ordered Ta0.5Nb0.5WCo3Ni3 [No. 44]; DFT-HSE06 (remark: doubtful: it includes the strain energy of another functional's geometry); E_form 0.17 eV atom⁻¹
Ca3PdAl3Ge2 [No. 189]; DFT-r2SCAN; E_form -0.70 eV atom⁻¹
RbCdSbBr5Cl [No. 1]; rSCAN (remark: doubtful: it includes the strain energy of another functional's geometry); E_form -1.24 eV atom⁻¹
delafossite CuGaO2 [R-3m]; SevenNet-0 (machine-learned potential); E_form -1.36 eV atom⁻¹
La3PuBr12 [P-6]; DFT-PBEsol; E_form -2.08 eV atom⁻¹
PbCdSn2Te4 [C2/m]; DFT-r2SCAN; E_form -0.35 eV atom⁻¹
TaNbPdS6 [Cm]; HSE06+D3(BJ); E_form -1.07 eV atom⁻¹
Sr2Sb2Te [No. 139]; PBEsol+D3(BJ) (remark: doubtful: it includes the strain energy of another functional's geometry); E_form -1.04 eV atom⁻¹
AsSb3P2 [No. 8]; r2SCAN-L (remark: doubtful: it includes the strain energy of another functional's geometry); E_form 0.06 eV atom⁻¹
V2Mn3CoSi2 [No. 160]; r2SCAN+rVV10 (remark: doubtful: it includes the strain energy of another functional's geometry); E_form -0.49 eV atom⁻¹
GdScO3 [P21/m]; DFT-PBEsol; E_form -3.52 eV atom⁻¹
TaW3Se6Te2 [No. 25]; HSE06+D3(BJ) (remark: doubtful: it includes the strain energy of another functional's geometry); E_form -0.53 eV atom⁻¹
PdSbF6 [Fm-3m]; DFT-HSE06 (remark: doubtful: it includes the strain energy of another functional's geometry); E_form -1.85 eV atom⁻¹
GaNbO4 [I41md]; SevenNet-l3i5 (machine-learned potential); E_form -2.19 eV atom⁻¹
Au3Ag9Sn4 [No. 156]; DFT-HSE06; E_form 0.07 eV atom⁻¹
FeMnPtPd2Ni3 [No. 6]; DFT-r2SCAN; E_form -0.11 eV atom⁻¹